Computed values

crystal & symmetry & method & incompressibility [GPa] \\
\hline
Zr2InAl intermetallic & P4/mmm & r²SCAN & 104 \\
corundum-type Co2O3 & - & r2SCAN+U & 276 \\
BaSr3Ag2 intermetallic & C2/m & r²SCAN & 17 \\
NaMnO4 (sodium manganese oxide) & P21/c & r²SCAN & 23 \\
Cs2PbCl6 & Fm-3m & r2SCAN+rVV10 & 16 \\
InCrVF6 (indium chromium vanadium fluoride) & P312 & r2SCAN+U & 40 \\
LaRhAs (lanthanum rhodium arsenide) & I41md & r²SCAN & 113 \\
BaRhZnGa2 intermetallic & P4/mmm & r²SCAN & 74 \\
La7GaBi2N2 & I4/mmm & r2SCAN+rVV10 & 63 \\
Li2CrCl4 (lithium chromium chloride) & C2/c & r2SCAN+U & 29 \\
Ti3Rh4In intermetallic & R-3m & r²SCAN & 177 \\
MgPt4Zn3 intermetallic & I4/mmm & r²SCAN & 180 \\
BaP3 (barium phosphide) & C2/m & r²SCAN & 46 \\
CsV(SO4)2 & P-3 & r2SCAN+U & 30 \\
In2TeSe2 & I41md & r2SCAN+rVV10 & 18 \\
PdTi2S4 (palladium titanium sulfide) & C2/m & r²SCAN & 87 \\